Computed values

When CrB-type CaSi in Cmcm (+1.6% biaxial strain in the (001) plane) is calculated with PBEsol, the density of states N(E) averaged over approximately E<sub>F</sub> ± 0.2 eV is 0.474 states/eV per atom, the ⟨v<sub>F</sub>⟩ is 3.738 10⁵ m/s, the Drude ħω_p (rms average over x, y and z) is 3.029 eV, the mean ρ<sub>0</sub> × λ over crystal directions is 24.25 10⁻¹⁶ Ω m², the E<sub>strained</sub> − E<sub>unstrained</sub> is 4.247 meV/atom and the half-trace of the in-plane stress tensor (compression negative) is 1.804 GPa.